When D019 Ni3Sn is calculated with DFT (r2SCAN) (remark: doubtful), the electronic DOS in a window of about ±0.2 eV centered on the Fermi energy is 0.545 states/eV per atom.
We ran DFT (PBE) on D03-ordered AlFe3 (at 12 gigapascals) and found that its electronic DOS in a window of about ±0.2 eV centered on the Fermi energy is 0.857 states/eV per atom, its average Fermi velocity is 2.452 10⁵ m/s, its spin polarisation of the electronic states near the Fermi level is -31.72 % and its maximum site-projected spin moment is 2.273 μ_B. When AlFe3 (ordered bcc, Fm-3m) at ambient pressure is measured, the ordered moment is 2.14 μB (for Fe, Fe site with eight Fe neighbours).
We ran DFT (PBE) on TaTiSi2 (R-3m) (on the lattice of WTiSi2) and found that its electronic DOS in a window of about ±0.2 eV centered on the Fermi energy is 0.580 states/eV per atom and its average Fermi velocity is 4.220 10⁵ m/s.
When monoclinic Mo2ScV (P2/m) (-1.5% biaxial strain parallel to (010)) is calculated with revPBE, the electronic DOS in a window of about ±0.2 eV centered on the Fermi energy is 1.101 states/eV per atom, the average Fermi velocity is 3.535 10⁵ m/s, the strain energy is 4.430 meV/atom and the avg. in-plane stress (+ = tension) is -2.636 GPa.
We ran LAK on NaInB2C2 (P-3m1) (at 3 GPa) and found that its electronic DOS in a window of about ±0.2 eV centered on the Fermi energy is 0.170 states/eV per atom.
We ran DFT (PBE) on In4NAs3 (R3m) (+2.4% biaxial strain in the (10-10) plane, other dimensions held) and found that its electronic DOS in a window of about ±0.2 eV centered on the Fermi energy is 0.110 states/eV per atom.
We ran rev-vdW-DF2 on hexagonal Cr2SbTe2 (P6_3/mmc) and found that its electronic DOS in a window of about ±0.2 eV centered on the Fermi energy is 0.366 states/eV per atom, its spin polarisation of the electronic states near the Fermi level is 54.82 % and its maximum site-projected spin moment is 2.809 μ_B.
We ran DFT (PBE) on monoclinic Co2O4PbPt (P2/m) and found that its electronic DOS in a window of about ±0.2 eV centered on the Fermi energy is 0.315 states/eV per atom.
We ran DFT (r2SCAN) on TaWSSe3 (P3m1) and found that its electronic DOS in a window of about ±0.2 eV centered on the Fermi energy is 0.419 states/eV per atom.
When tetragonal CoCuPt (I4mm) is calculated with DFT (PBEsol), the electronic DOS in a window of about ±0.2 eV centered on the Fermi energy is 0.913 states/eV per atom, the average Fermi velocity is 3.317 10⁵ m/s, the spin polarisation of the electronic states near the Fermi level is -62.25 % and the maximum site-projected spin moment is 1.922 μ_B.
We ran rVV10 on PbGeSe3 (P3m1) (-1.5% biaxial strain in the (0001) plane) and found that its electronic DOS in a window of about ±0.2 eV centered on the Fermi energy is 0.404 states/eV per atom, its strain energy is 2.245 meV/atom and its avg. in-plane stress (+ = tension) is -0.874 GPa.
We ran DFT (PBEsol) on trigonal NaNbRbSe2 (P3m1) and found that its electronic DOS in a window of about ±0.2 eV centered on the Fermi energy is 0.528 states/eV per atom.
We ran DFT (PBE) on CoRuGeSi (Pmn21) (on the lattice of CoNiGeSi) and found that its electronic DOS in a window of about ±0.2 eV centered on the Fermi energy is 0.832 states/eV per atom.
When trigonal CuGeSb2Te5 (P3m1) (-1.5% [1-100] uniaxial strain, lateral dimensions fixed) is calculated with vdW-DF-C09, the electronic DOS in a window of about ±0.2 eV centered on the Fermi energy is 0.444 states/eV per atom.
We ran DFT (LDA) on orthorhombic ordered NiGe0.5Si0.5 (Pmn2_1) (remark: doubtful) and found that its electronic DOS in a window of about ±0.2 eV centered on the Fermi energy is 0.256 states/eV per atom.
When hexagonal CdPbSe2 (P-6m2) (with the lattice vectors of PbZnSe2) is calculated with rVV10, the electronic DOS in a window of about ±0.2 eV centered on the Fermi energy is 0.422 states/eV per atom.
We ran DFT (r2SCAN) on MnRuCo2Pb2 (P-3m1) (+1.5% uniaxial strain along [1-100]) and found that its electronic DOS in a window of about ±0.2 eV centered on the Fermi energy is 0.478 states/eV per atom, its spin polarisation of the electronic states near the Fermi level is 9.29 % and its maximum site-projected spin moment is 3.768 μ_B.
When rhombohedral CoNiO4 (R-3m) (-4.5% [11-20] uniaxial strain) is calculated with WC, the electronic DOS in a window of about ±0.2 eV centered on the Fermi energy is 0.369 states/eV per atom, the spin polarisation of the electronic states near the Fermi level is -75.11 % and the maximum site-projected spin moment is 0.765 μ_B.
We ran DFT (PBEsol) on monoclinic LuMo2V (P2/m) (with the lattice vectors of ScVMo2) and found that its electronic DOS in a window of about ±0.2 eV centered on the Fermi energy is 0.969 states/eV per atom and its average Fermi velocity is 4.006 10⁵ m/s.
When β-SrSi2 (I41/amd) (-1.5% biaxial strain in the (110) plane) is calculated with RPBE, the electronic DOS in a window of about ±0.2 eV centered on the Fermi energy is 0.317 states/eV per atom, the strain energy is 4.061 meV/atom and the avg. in-plane stress (+ = tension) is -1.937 GPa.
We ran DFT (PBEsol) on an isolated sheet of MoS4Ta (uniaxial ΔL/L_0 = +0.5% along the in-plane direction orthogonal to a shortest lattice vector) and found that its electronic DOS in a window of about ±0.2 eV centered on the Fermi energy is 0.444 states/eV per atom, its strain energy is 0.197 meV/atom and its uniaxial stress as force per unit width (positive for tension) is 0.572 N/m.
We ran revTPSS on rhombohedral BGaSb2 (R3m) and found that its electronic DOS in a window of about ±0.2 eV centered on the Fermi energy is 0.063 states/eV per atom.
When hexagonal GeN2Zn (P-6m2) (at 1.5 gigapascals) is calculated with PBE+D3(BJ), the electronic DOS in a window of about ±0.2 eV centered on the Fermi energy is 0.384 states/eV per atom.
When rhombohedral ordered MnS0.5Te0.5 (R3m) ([0001], [11-20] shear strain component = +2.25%) is calculated with DFT (PBE), the electronic DOS in a window of about ±0.2 eV centered on the Fermi energy is 0.533 states/eV per atom, the average Fermi velocity is 1.782 10⁵ m/s, the spin polarisation of the electronic states near the Fermi level is -48.68 %, the maximum site-projected spin moment is 4.346 μ_B, the strain energy is 0.398 meV/atom and the tangential stress is 0.248 GPa.
We ran LAK on β-tin Si (I41/amd) (+2% biaxial strain in the (001) plane) and found that its electronic DOS in a window of about ±0.2 eV centered on the Fermi energy is 0.332 states/eV per atom, its average Fermi velocity is 13.13 10⁵ m/s, its strain energy is 9.404 meV/atom and its avg. in-plane stress (+ = tension) is 4.656 GPa.
When monoclinic BaNaP6 (Cm) ([001], [010] shear strain component = +3.38%) is calculated with DFT (PBE), the electronic DOS in a window of about ±0.2 eV centered on the Fermi energy is 0.191 states/eV per atom, the strain energy is 0.872 meV/atom and the tangential stress is 0.339 GPa.
When tetragonal Ga2Zr3 (P4/mbm) ([100], [001] shear strain component = +4.5%) is calculated with DFT (PBE), the electronic DOS in a window of about ±0.2 eV centered on the Fermi energy is 1.101 states/eV per atom.
When orthorhombic CdO4Sn3 (Pmm2) (at 1.5 gigapascals) is calculated with PBE+D3(BJ) (remark: doubtful), the electronic DOS in a window of about ±0.2 eV centered on the Fermi energy is 0.101 states/eV per atom.
We ran DFT (PBEsol) on hexagonal Mo2N3Nb (P-6) (-0.75% [0001] uniaxial strain) and found that its electronic DOS in a window of about ±0.2 eV centered on the Fermi energy is 0.783 states/eV per atom, its strain energy is 0.999 meV/atom and its tension-positive uniaxial stress is -3.462 GPa.
We ran DFT (LDA) on rhombohedral NaSe2V (R-3m) and found that its electronic DOS in a window of about ±0.2 eV centered on the Fermi energy is 1.106 states/eV per atom, its average Fermi velocity is 0.902 10⁵ m/s, its spin polarisation of the electronic states near the Fermi level is 99.63 % and its maximum site-projected spin moment is 1.825 μ_B.
We ran TPSS on cubic MgPt (P2_13) and found that its electronic DOS in a window of about ±0.2 eV centered on the Fermi energy is 0.405 states/eV per atom.
We ran DFT (PBEsol) on hexagonal CuIn2Ni3 (P-6m2) and found that its electronic DOS in a window of about ±0.2 eV centered on the Fermi energy is 0.496 states/eV per atom.